Calculated properties

An O vacancy holding one H (charge -1; with two electrons trapped on metals) in amorphous In-Ga-Zn-O (In:Ga:Zn = 1:3:6) was studied in r2SCAN (remark: not checked against measurements; a learned potential made the glass; without the cell's charged background, about 0.2 eV higher per unit of positive charge; with the core hole its sign may differ; some sites may ionize in a larger cell; some sites aren't minima in HSE06; some sites include a lasting rearrangement of the glass; most sites are probably less stable than at charge +1), where its initial-state O 1s binding-energy shift (averaged over the O within 4 Å of the defect, relative to the same atoms without it, mean over 31 sites) equals -0.09 eV, its initial-state O 1s binding-energy shift (averaged over the O within 4 Å of the defect, relative to the same atoms without it, lowest of 31 sites) equals -0.22 eV and its initial-state O 1s binding-energy shift (averaged over the O within 4 Å of the defect, relative to the same atoms without it, highest of 31 sites) equals 0.18 eV. the reaction NiCp(NO)* → Ni(cyclo[CCHCHCHCH])(NO)* + H* on Al/Ni-terminated NiAl(110) precovered with 12.8 Al per nm² (0.94 nm² cell) was studied in rev-vdW-DF2 (remark: this method missed its lab check on clean surfaces' barriers; the surface itself rearranges; the barrier may be too low, as DFT didn't follow the whole path; it binds differently on the clean surface), where its energy of the transition state less that on the clean surface, both relative to the gas equals -1.11 eV. Within RPBE on r2SCAN geometries, Rh migration by the vacancy mechanism in Ta2AlC in P63/mmc (on Al's site, paired with a vacancy of Al) (remark: not checked against measurements; the host rearranges differently round the pair and the lone vacancy) is found to have a solute-vacancy binding energy (positive if they attract) of -0.13 eV. Within HISS, near-interface V_O, SiO2 on Si-strained Si0.5Ge0.5(001) (0.4 Å into the amorphous SiO2 from interface 1, at a site bonded to 2 Si) (remark: one site in one model; one charge is only metastable; the same calculation in HSE06 missed its lab check) is found to have a transition level above valence band of Si0.5Ge0.5 (+2/+1) of -0.04 eV, a transition level above valence band of Si0.5Ge0.5 (+2/0) of -1.44 eV and a transition level above valence band of Si0.5Ge0.5 (+1/0) of -2.85 eV. Within r2SCAN, an In-for-Hf substitution in ferroelectric orthorhombic hafnium(IV) oxide (net spin 2 μB at charge +1 and 1 μB at charge 0) (remark: the same atoms are lower as another defect; one charge would lose its carrier to a band; the host itself traps this carrier about as well; this method missed its lab check) is found to have a transition level above valence band (+1/0) of -0.11 eV and a transition level below conduction band (+1/0) of 5.05 eV. Within r2SCAN, a Zn atom (bonded to 4 O; 2.41 Å from the defect) at interstitial H (charge -1; as a hydroxyl; nearest metals Zn at 2.4 Å, In at 2.5 Å, Zn at 2.6 Å, In at 2.8 Å and In at 3.1 Å) in amorphous ternary oxide containing indium and zinc in a mole ratio of 2 to 1 (remark: such values missed their lab check; a learned potential made the glass; metals trap two of the electrons, and in HSE06 such forms are almost never as stable as charge +1; includes a lasting rearrangement of the glass) is found to have a quadrupole coupling C_Q of ⁶⁷Zn of 10.6 MHz and a field-gradient asymmetry η of 0.85. Within PBEsol, non-crystalline Ru72Si18O10 (melt-quenched) (remark: its elements have begun to separate, so it may depend on the cell's size; a learned potential made the glass) is found to have a typical distance from O to the nearest O of 2.51 Å, a typical distance from O to the nearest Si of 1.67 Å, a typical distance from O to the nearest Ru of 2.14 Å, a typical distance from Si to the nearest Si of 3.01 Å, a typical distance from Si to the nearest Ru of 2.36 Å and a typical distance from Ru to the nearest Ru of 2.51 Å. Within HSE06 ΔSCF on r2SCAN geometries, a pair made of a vacant Te site and interstitial H in zinc-blende cadmium(II) telluride (charge +1, atom: Te with 4 Cd at 2.76 to 2.87 Å, 4.7 Å from the defect) (remark: such values missed their lab check, which had only other elements) is found to have a core-level Te 3d binding-energy shift (relative to the perfect crystal) of 0.38 eV. A Cl atom (bonded to In, and to Ti of the surface; one of 3 alike) of intact adsorbed InCl3 on bare TiN(100) (coverage 0.86 per nm²) was studied in r2SCAN ΔSCF on r2SCAN+rVV10 geometries (remark: not checked against measurements; partly dissociated, with a bond stretched by over 18%), where its core-level Cl 2p3/2 binding-energy shift (relative to Cl bonded to In in gaseous InCl3, after adding the adsorbate-free surface's work function) equals -4.72 eV, its initial-state part of the Cl 2p3/2 shift (relative to Cl bonded to In in gaseous InCl3, after adding the adsorbate-free surface's work function) equals -2.60 eV and its final-state (screening) part of the Cl 2p3/2 shift (relative to Cl bonded to In in gaseous InCl3, after adding the adsorbate-free surface's work function) equals -2.12 eV. Within RPBE, Si migration in bulk Mo (remark: the same calculation in r2SCAN missed its lab check) is found to have a migration barrier of the pair of substitutional Si and a vacancy on Mo sites of 1.19 eV. the gas-phase oxidative addition CuCp + Si2H6 → Cu(SiH3)2Cp was studied in ωB97M-V//ωB97X-D3(BJ) (remark: this method missed its lab check on transition metals' reaction enthalpies; the bond is only partly broken in the product), where its Gibbs energy of reaction at 300 °C and 1 bar equals -23.3 kJ/mol and its Gibbs energy of reaction at 400 °C and 1 bar equals -7.9 kJ/mol. Within PBEsol on HSE06 geometries, a pair made of a Mn-for-Ga substitution and interstitial Be in wurtzite gallium mononitride in #186 (charge +1, spin 5/2, about Cs symmetry, nucleus: Ga with 4 N at 1.91 to 1.97 Å, 3.21 Å from the atom with the most spin) is found to have a quadrupole coupling eQVzz/h of ⁶⁹Ga of 7.29 MHz and a net spin on the atom (in its Voronoi cell) of 0.014 electrons. Within G0W0@ωB97X-D3(BJ)//ωB97X-D3(BJ), gaseous WHCl2 (name: dichlorohydridotungsten) (remark: not checked against measurements) is found to have a binding energy of occupied level 7 (counted from the highest, with levels of like energy grouped) of 13.3 eV, a binding energy of occupied level 8 (counted from the highest, with levels of like energy grouped) of 13.6 eV, a binding energy of occupied level 9 (counted from the highest, with levels of like energy grouped) of 14.3 eV and a binding energy of occupied level 10 (counted from the highest, with levels of like energy grouped) of 25.0 eV. Within r2SCAN on HSE06 geometries, a pair made of a P-for-Si substitution and interstitial F in 4H-carborundum in #186 (4H polytype, charge +1, spin 1/2, on the quasi-cubic site of Si, about C1 symmetry, nucleus: Si with 4 C at 1.87 to 1.89 Å, 4.39 Å from the atom with the most spin) (remark: this charge is never the stable one) is found to have a net spin on the atom (in its Voronoi cell) of 0.015 electrons. Be on Ir's site in amorphous Ir45Ta55 (mean over sites) was studied in r2SCAN (remark: not checked against measurements; a learned potential made the glass; only 2 sites gave a value; sites were chosen for an easy hop of the host's atom), where its binding energy to a neighbouring Ir vacancy (positive if they attract) equals -0.12 eV and its barrier to hop into a neighbouring Ir vacancy equals 1.30 eV. Within transition-state theory on r2SCAN+rVV10, the etch step F2(g) → F (on the site's neighbour Si) + F (on the site's own Si), with the surface's Si-Si parted (the first reaction of F2 near the Si-Si back bond of (*Si)(*SiH)SiF2; once the site has reacted with 1 HF) on H-terminated Si(110) (one H per surface Si atom) (1.25 nm² cell) (remark: this method missed its lab check on barriers; another bond may react more easily; the saddle may be that of another motion) is found to have a log10 of the rate of crossing the barrier in s⁻¹ (from the gas at 1 Torr, per free site, 25 °C) of 4.9, a log10 of the rate of crossing the barrier in s⁻¹ (from the gas at 1 Torr, per free site, 250 °C) of 4.5 and a log10 of the rate of crossing the barrier in s⁻¹ (from the gas at 1 Torr, per free site, 600 °C) of 4.4. the gas-phase dissociation LaH(NMe2)2⁺ → La(NMe2)2⁺ + H was studied in ωB97M-V//ωB97X-D3(BJ) (remark: not checked against measurements), where its dissociation energy at 0 K equals 0.66 eV. A N-for-O substitution in cuprite red copper oxide (net spin 2 μB at charge +1 and 1 μB at charge 0) was studied in HISS, where its mass-weighted displacement ΔQ between the charge states (+1/0) equals 3.06 amu^½ Å and its largest displacement of an atom between the charge states (+1/0) equals 0.17 Å. A pair made of a Hf-for-La substitution and a Hf-for-La substitution in hexagonal lanthanum sesquioxide (charge +1, spin 1/2, about C1 symmetry, nucleus: La with 7 O at 2.40 to 2.85 Å, 5.08 Å from the atom with the most spin) was studied in HSE06 (remark: this charge is never the stable one), where its net spin on the atom (in its Voronoi cell) equals 0.050 electrons, its net p spin on the atom (in its PAW sphere) equals 0.002 electrons, its net d spin on the atom (in its PAW sphere) equals 0.020 electrons and its net f spin on the atom (in its PAW sphere) equals 0.007 electrons. gaseous MoO2(OMe)2 (name: dimethoxodioxomolybdenum) was studied in G0W0@ωB97X-D3(BJ)//ωB97X-D3(BJ) (remark: not checked against measurements), where its binding energy of occupied level 7 (counted from the highest, with levels of like energy grouped) equals 16.0 eV, its binding energy of occupied level 8 (counted from the highest, with levels of like energy grouped) equals 16.1 eV, its binding energy of occupied level 9 (counted from the highest, with levels of like energy grouped) equals 16.2 eV, its binding energy of occupied level 10 (counted from the highest, with levels of like energy grouped) equals 16.6 eV, its binding energy of occupied level 11 (counted from the highest, with levels of like energy grouped) equals 22.7 eV and its binding energy of occupied level 12 (counted from the highest, with levels of like energy grouped) equals 27.9 eV. A Ge atom (in GeH; bonded to H, and to 4 Ta of the surface) of reacted GeH4 (split into GeH (on Ta) and 3 × H (on Ta)) on Ta(110) (clean surface) (coverage 0.81 per nm²) was studied in r2SCAN ΔSCF on r2SCAN+rVV10 geometries (remark: its lab check passed, but had no case like this; a 3p hole stands in for the 3d one; other products may be lower), where its core-level Ge 3d5/2 binding energy (from the Fermi level, calibrated to one measured line) equals 28.04 eV. Within rev-vdW-DF2, a bilayer of HfSSe (Se-Hf-S from the bottom) on SnS2 in AbC AbC stacking (sites lettered from the bottom, anions in capitals, strained to a common lattice) (remark: not checked against measurements) is found to have an electrostatic potential step (vacuum above minus below) of 93.1 mV, an interlayer shear mode of rigid layers of 18.9 cm-1 and an interlayer breathing mode of rigid layers of 31.7 cm-1. Within PBEsol, Pca2₁ HfO2 with an uncompensated oxygen-vacancy concentration of 3.12% of the O sublattice ((111) film at 0% biaxial strain, Hf32O62 cell, uniform polarization reversal with oxygen crossing the cation planes, through Pbcm) (remark: not checked against measurements) is found to have a switching barrier of 153.1 meV per formula unit, an energy of the reversed state relative to the start, with the dopants left in place of 0.0 meV per formula unit and a spontaneous polarization (half the charge switched along c) of 66.4 μC/cm². Within ωB97M-V//ωB97X-D3(BJ), the gas-phase ion-pair formation e⁻ + Se(OiPr)2 → Se(OiPr)⁻ + OiPr⁺ (rearranged) + e⁻ (remark: not checked against measurements) is found to have a thermochemical threshold energy at 0 K of 6.21 eV.